formula & space group & system & method & remark & volume [Å³ per atom] \\
\hline
ordered Mg0.2Cd0.4Zn0.4O & I-4m2 & -1.6% (001) biaxial strain & r²SCAN & - & 13 \\
Cu3IrAl8 & Pm-3m & - & HSE & - & 16 \\
ordered Ti2PtSi1.5Ge0.5 & Amm2 & - & MACE-MPA-0 (machine-learned potential) & - & 15 \\
Na2MnSnTe4 (sodium manganese tin telluride) & P-4 & - & LDA & - & 33 \\
HfNb3C2P2 & P3m1 & - & AM05 & - & 14 \\
Ru-Co compound Ru3Co2 & I4/mmm & +2.4% [001] uniaxial strain & r²SCAN & doubtful: it relaxed to a cell whose proportions differ from the given one's by over 8% & 13 \\
MgLa2SiO6 & R-3 & -2.4% (0001) biaxial strain & PET-OMat-S (machine-learned potential) & - & 11 \\
InSb3Al4N8 & R3m & - & r²SCAN & - & 14 \\
Ag-Cu compound Ag5Cu3 & P2/m & - & MACE-MPA-0 (machine-learned potential) & - & 16 \\
AuSbAs & P213 & - & PBEsol+SOC & - & 22 \\
RuN4 & P-1 & - & HSE & - & 8 \\
CsKLaBiTe4 & P2/m & - & GGA-PBEsol & - & 39 \\